First-principles data

[r²SCAN] β-silicon nitride, substitutional germanium on the nitrogen site, charge state -1, at the N site coordinated by 3 Si at 1.73–1.74 Å (remark: such values missed their lab check): initial-state ΔEB(N 1s) w.r.t. perfect crystal (avg. of 2 atoms at r = 2.9 Å from defect center, lower-valued of 2 site types at this r) = -0.93 eV, average initial-state N 1s core-level shift (CLS, binding-energy scale) from pristine bulk for 2 atoms in the shell 2.9 Å from the defect center, higher in value of the shell's 2 environments = -0.70 eV, initial-state N 1s BE shift vs. the perfect crystal (avg. of 2 atoms, 3.0 Å from defect center) = -0.56 eV, initial-state N 1s BE shift vs. the perfect crystal (avg. of 3 atoms, 3.2 Å from defect center) = -0.42 eV, N 1s EB(defective) − EB(pristine) in the initial-state picture for an atom 3.7 Å from the defect centre = -0.26 eV